First-principles data

1. ordered ZnSe₀.₂₅S₀.₅Te₀.₂₅ in #82, -2% (100) biaxial strain: r2SCAN static dielectric constant ε0 9.4
2. Y₂GeO₅ in #36, constrained to the Bi₂GeO₅ lattice: r2SCAN static dielectric constant ε0 16.4
3. InBi2AsTa4O16 in P1: r2SCAN static dielectric constant ε0 38.4
4. CdZn5S4Se2 in P3m1, at 0.5 GPa: r2SCAN static dielectric constant ε0 8.9
5. ScCdAsSe in #160, constrained to the CdYAsSe lattice: PBEsol static dielectric constant ε0 13.7
6. zinc-blende MgTe: PBEsol static dielectric constant ε0 7.9; vs experiment: MgTe (β, wurtzite, P63mc): static permittivity 6.1
7. RbKH2Cl4 in I422: r2SCAN static dielectric constant ε0 8.4
8. BiRb₂CsF₆ in #146, -0.5% (0001) biaxial strain: PBEsol static dielectric constant ε0 6.7
9. ZrHf₂S₆ in #8, +2% axial strain along [100] at fixed cross-section: PBEsol (remark: doubtful) static dielectric constant ε0 38.1
10. AlScSe₂O₆F₂ in #6: PBEsol static dielectric constant ε0 13.7
11. ZnCu₂I₄ in #121, +2% axial strain along [100] at fixed cross-section: r2SCAN static dielectric constant ε0 6.7
12. AlScLi₂O₄ in #121: PBEsol static dielectric constant ε0 7.2